Computed values

- tetragonal MgGa2SnN4 (I-42m): GGA-PBEsol (remark: doubtful) static dielectric constant 10.9
- hexagonal RbIBr2 (P63/mmc): GGA-PBEsol static dielectric constant 5.6
- monoclinic KHClI (Pm), 4 GPa: r²SCAN static dielectric constant 9.9
- CaAlGa3O7 (P1): r²SCAN static dielectric constant 9.5
- zincblende BP, ε_[110] = -1%, uniaxial: r²SCAN static dielectric constant 8.8; vs experiment: unstrained BP (cubic, F-43m): static permittivity = 11 (298 K)
- rhombohedral LiAg2BiCl6 (R3): GGA-PBEsol static dielectric constant 15.6
- Ca4P2ClBr (P2/m): r²SCAN static dielectric constant 13.0
- monoclinic Cs2Cd2OSe2 (C2/m): GGA-PBEsol static dielectric constant 12.4
- KAgF6 (R-3m), at 6 GPa: GGA-PBEsol (remark: doubtful) static dielectric constant 5.2
- orthorhombic InNbO4 (Pnc2), +2.4% (001) biaxial strain, out-of-plane dimension fixed: r²SCAN+D3(BJ) static dielectric constant 20.8
- monoclinic Si2S3O (C2): r²SCAN static dielectric constant 6.3
- monoclinic ZnCd2C3N6 (C2/m), +2% (010) biaxial strain: r²SCAN+D3(BJ)-ATM static dielectric constant 16.3